DFT results

At the vdW-DF3-opt2 level, orthorhombic CuLa$_{2}$O$_{4}$ (uniaxially strained by +3% along [010]) shows an average DOS within approximately ±0.4 eV of the Fermi level of 0.134 states/eV per atom.
According to DFT (PBEsol), La$_{5}$O$_{12}$V$_{2}$ (space group C2/m) (FM state) has a cell volume per atom of 14.5 Å3/atom.